As monovacancy near the interface of Al2O3-capped, In-terminated InAs(001), at 2.0 Å into InAs off interface 1, the cation-terminated InAs (001) upper face bordering Al2O3, with bonds to 4 In; HISS (remark: one site in one model; one charge is only metastable; includes a wider rearrangement of the stack; the defect moves or rebonds away from this site; a charge may be bound only by the small cell; the same calculation in HSE06 missed its lab check); trap energy E_T − E_V for the 0/-1 transition, with respect to the InAs valence band 1.39 eV
In_As near the HfO2/In-terminated InAs(001) interface, 5.0 Å into the InAs from interface 2, the lower cation-terminated (001) face of InAs against HfO2, at a site bonded to 4 In; TASK (remark: one site in one model; one charge is only metastable; the same calculation in HSE06 missed its lab check); trap energy E_T − E_V for the +2/+1 transition, with respect to the InAs valence band -0.23 eV; trap energy E_T − E_V for the -1/-2 transition, with respect to the InAs valence band 0.75 eV